First-principles data

When the Mg-Nb pair (Mg_Hf–Nb_Hf) in monoclinic HfO2 is calculated with HSE06 (remark: the host may rearrange around Mg_Hf–Nb_Hf(+1)), the ε(+1/-1) − Ev is 1.12 eV and the Ec − ε(+1/-1) is 4.57 eV.

We ran HSE06 on a Tm dopant on a Pb site in PbIBr (space group Pnma, no. 62) (remark: 4f levels left out) and found that its ε(+1/-1) − Ev is 2.86 eV and its Ec − ε(+1/-1) is 0.39 eV.

When H in an interstitial position in K2Zr(BO3)2 (space group R-3m, no. 166) is calculated with r2SCAN with HSE06 band edges, the ε(+1/-1) − Ev is 3.26 eV and the Ec − ε(+1/-1) is 2.04 eV.

We ran DD-RSH-CAM on a K dopant on a Ba site in K2NiF4-type Ba2ZrO4 and found that its ε(+1/0) − Ev is 1.45 eV, its donor ionization energy (+1/0) is 4.49 eV, its acceptor ionization energy (0/-1) is 1.82 eV and its Ec − ε(0/-1) is 4.11 eV.

We ran r2SCAN with HSE06 band edges on a Ti dopant on a Ta site in monoclinic LaTaO4 and found that its ε(+2/+1) − Ev is 0.92 eV, its Ec − ε(+2/+1) is 4.11 eV, its ε(+1/-1) − Ev is 1.15 eV, its Ec − ε(+1/-1) is 3.88 eV, its ε(-1/-2) − Ev is 4.43 eV and its Ec − ε(-1/-2) is 0.60 eV.

We ran r2SCAN on the As-F pair (As_N–F_N) in wurtzite GaN (space group P6_3mc, no. 186) and found that its ε(+2/0) − Ev is 1.63 eV.

When interstitial O in cubic Sc2O3 (space group Ia-3) is calculated with DD-RSH-CAM, the ε(+2/+1) − Ev is 1.21 eV, the Ec − ε(+2/+1) is 6.08 eV, the ε(+1/0) − Ev is 1.78 eV, the donor ionization energy (+1/0) is 5.51 eV, the ε(0/-2) − Ev is 3.15 eV and the Ec − ε(0/-2) is 4.14 eV.

When a missing O atom in In(NO3)3 (space group Cc, no. 9) is calculated with HSE06 (remark: further charges may be stable), the ε(+1/0) − Ev is 0.90 eV and the donor ionization energy (+1/0) is 4.40 eV.

When an Al dopant on a C site in antifluorite Be2C is calculated with HSE06, the ε(+2/+1) − Ev is 0.33 eV, the Ec − ε(+2/+1) is 1.58 eV, the ε(+1/0) − Ev is 0.88 eV, the donor ionization energy (+1/0) is 1.04 eV, the acceptor ionization energy (0/-1) is 1.28 eV and the Ec − ε(0/-1) is 0.63 eV.

We ran DD-RSH-CAM on H in an interstitial position in ordered Mg0.75Zn0.25S (space group P-43m, no. 215) and found that its ε(+1/-1) − Ev is 3.19 eV and its Ec − ε(+1/-1) is 1.91 eV.

When interstitial Cu in chalcopyrite CuAlSe2 (space group I-42d, no. 122) is calculated with HSE06 (remark: further charges may be stable), the ε(+1/-1) − Ev is 2.09 eV and the Ec − ε(+1/-1) is 0.19 eV.

When an As dopant on a Se site in Rb4Th2(P2Se6)3 (space group P-1, no. 2) (Wyckoff position 2i (0.11, 0.27, 0.83)) is calculated with HSE06 (remark: further charges may be stable), the ε(+1/-1) − Ev is 1.01 eV and the Ec − ε(+1/-1) is 1.32 eV.